Simulation summary

AlB3N3P in Amm2 | SevenNet-0 (machine-learned potential) | frequency of the lowest Γ-point optical mode (negative values denote imaginary frequencies) 34.10 1/cm
intermetallic ScPt2Ga in No. 123 | DFT (r2SCAN) | frequency of the lowest Γ-point optical mode (negative values denote imaginary frequencies) 86.61 1/cm
HgZn4S2Te3 in No. 8 | Stillinger-Weber (force field) | frequency of the lowest Γ-point optical mode (negative values denote imaginary frequencies) 53.97 1/cm
Sr2Cu2HgO2Se2 in I4/mmm | DFT (LDA) | frequency of the lowest Γ-point optical mode (negative values denote imaginary frequencies) -40.40 1/cm
intermetallic Ti6Co5Cu in No. 71 | EAM (force field) | frequency of the lowest Γ-point optical mode (negative values denote imaginary frequencies) 29.58 1/cm
palladium nickel copper antimonide (PdNiCuSb) in No. 47 | SevenNet-0 (machine-learned potential) | frequency of the lowest Γ-point optical mode (negative values denote imaginary frequencies) 41.72 1/cm
intermetallic Cr3Zn in No. 65 | SevenNet-0 (machine-learned potential) | frequency of the lowest Γ-point optical mode (negative values denote imaginary frequencies) 53.90 1/cm
titanium vanadium carbide (Ti3VC4) in No. 65 | GFN1-xTB (tight binding) | frequency of the lowest Γ-point optical mode (negative values denote imaginary frequencies) 193.8 1/cm
lead germanide (PbGe3) in No. 115, fixed SnGe3 cell | PET-OMat-S (machine-learned potential) | frequency of the lowest Γ-point optical mode (negative values denote imaginary frequencies) 31.21 1/cm
intermetallic Sr2AgMg in No. 11 | DFT-PBEsol | frequency of the lowest Γ-point optical mode (negative values denote imaginary frequencies) 42.44 1/cm
lanthanum vanadium manganese phosphide (LaVMnP2) in No. 119 | rVV10 (remark: doubtful) | frequency of the lowest Γ-point optical mode (negative values denote imaginary frequencies) 103.8 1/cm
intermetallic Ta4FeIr3 in No. 139 | SevenNet-0 (machine-learned potential) | frequency of the lowest Γ-point optical mode (negative values denote imaginary frequencies) -62.08 1/cm
PbFCl-type BaFI | DFT-PBEsol | frequency of the lowest Γ-point optical mode (negative values denote imaginary frequencies) 65.50 1/cm | one-third of the trace of the high-frequency dielectric tensor 3.885 | directionally averaged long-wavelength refractive index 1.971 | optical birefringence (extraordinary minus ordinary) -0.049
NiCo2CuSn2 in Immm | PET-OMat-S (machine-learned potential) | frequency of the lowest Γ-point optical mode (negative values denote imaginary frequencies) 82.39 1/cm
intermetallic LiTiRhSn in No. 216 | MACE-MPA-0 (machine-learned potential) | frequency of the lowest Γ-point optical mode (negative values denote imaginary frequencies) 189.1 1/cm
parawollastonite-type cadmium metasilicate | DFT-PBEsol | frequency of the lowest Γ-point optical mode (negative values denote imaginary frequencies) 39.62 1/cm | one-third of the trace of the high-frequency dielectric tensor 3.418 | directionally averaged long-wavelength refractive index 1.849 [experiment: CdSiO3 (orthorhombic): refractive index 1.739 (at 589 nm, single value listed)]
C10H8N2S in No. 2, pressure: 3 GPa | rVV10 | frequency of the lowest Γ-point optical mode (negative values denote imaginary frequencies) 75.24 1/cm
In2Ga5PBi6 in No. 160 | PET-OMAD-S (machine-learned potential) | frequency of the lowest Γ-point optical mode (negative values denote imaginary frequencies) 16.56 1/cm
C50H60N4S2 in No. 2, pressure: 2 GPa | rVV10 (remark: doubtful: the cell isn't fully relaxed) | frequency of the lowest Γ-point optical mode (negative values denote imaginary frequencies) 35.04 1/cm
intermetallic Hf2LuCo9 in No. 166 | PET-OMat-S (machine-learned potential) | frequency of the lowest Γ-point optical mode (negative values denote imaginary frequencies) 78.10 1/cm
Al2PAs in No. 123 | GFN1-xTB (tight binding) | frequency of the lowest Γ-point optical mode (negative values denote imaginary frequencies) 75.50 1/cm
Ag2Sb2MnTe6 in No. 12 | DFT-PBEsol | frequency of the lowest Γ-point optical mode (negative values denote imaginary frequencies) 36.10 1/cm
Nb8Fe in I4/mmm | DFT-PBEsol | frequency of the lowest Γ-point optical mode (negative values denote imaginary frequencies) 104.8 1/cm
C14H9I in No. 62, pressure: 6 GPa | rVV10 | frequency of the lowest Γ-point optical mode (negative values denote imaginary frequencies) 20.36 1/cm